Simulation summary

crystal & space group & method & remark & formation energy [eV per atom] \\
\hline
ordered Mg0.5Zn0.5O & R3m & DFT (PBEsol) & - & -2.04 \\
BaRuO4 & I41/a & LAK & not the ground state; doubtful: it includes the strain energy of another functional's geometry & -1.97 \\
NaAgPbSe2 & P2/c & DFT-LDA & doubtful: it includes the strain energy of another functional's geometry & -0.45 \\
Sn4PbSiN2 & P2/m & rev-vdW-DF2 & doubtful: it includes the strain energy of another functional's geometry & 0.34 \\
LiCrS2 & C2/m & PET-OMat-S (machine-learned potential) & - & -1.02 \\
LiTaPt2 & P4/mmm & DFT-LDA & - & -0.64 \\
Mg2Be3SSe4 & R3m & r2SCAN meta-GGA & - & -1.09 \\
Hf4Se & Pm-3m & DFT-LDA & doubtful: it includes the strain energy of another functional's geometry & 0.06 \\